DFT results

Formula; Symmetry; Case; Method; Near-Fermi-level density of states (DOS, window half-width ≈ 0.4 eV) [states/eV per atom]
Sr2ZrAlO6; Fm-3m, cubic; neutral vacant Zr site (Va_Zr), supercell size: 40 atoms; r2SCAN; 0.809